Formula & Space group & Case & Functional & Remark & Result \\
\hline
rock-salt ZnO with 8.33% Al substitution and 4.17% compensating cation vacancies (both per cation site) & - & zero stress, one Zn42Al4O48 special quasirandom structure (SQS) & HSE06 on r2SCAN+rVV10 geometries & this method missed its lab check & calculated bandgap (counting any defect levels) 3.04 eV \\
uncovered (110) surface of TiO2 with the rutile structure & - & ordered monolayer of the phosphonic acid C4H11O3P (R-PO(OH)2 → RPO3H* + H*, R = butyl, H* on a surface anion), surface density 3.49 molecules per nm², 2 in each cell & rev-vdW-DF2 & this kind of calculation missed its lab check; sensitive to the slab's thickness; such tilts were far too large; protons moved, so the layer isn't quite the equation's product & average angle between the molecular tails and the surface normal 57 deg \\
bare W(110) & - & surface W atom (bonded to 10 W, and to O of the adsorbate; 0.1 Å above the adsorbate-free surface's top heavy atom) beside intact adsorbed H2O2, coverage 0.88 per nm² & RPBE ΔSCF on r2SCAN+rVV10 geometries & its lab check passed, but had no case like this; at best metastable, as a reacted form is lower & W 4f7/2 binding energy (referenced to the Fermi level, calibrated to one measured line) 31.39 eV; W 4f7/2 binding energy shift relative to the substrate peak 0.00 eV \\
YAl3N4 & Cm, monoclinic & Br dopant on a N site, atomically ordered alloy, substitution at the 2a Wyckoff site, 4 neighbouring Al atoms, average site–Al distance 2.02 Å & DD-RSH-CAM & a lower state may be missing; a less sure level; may be too shallow & (+2/+1) thermodynamic transition level above the valence band edge 3.64 eV; (+2/+1) thermodynamic transition level below the conduction band edge 0.62 eV \\